According to HSE, Se₇S₂ (space group C2, monoclinic) has a calculated band gap of 1.82 eV. According to HSE, K₂Sr₄Ti₅O₁₄Cl₂ (space group Fmm2, orthorhombic) has a calculated band gap of 3.37 eV.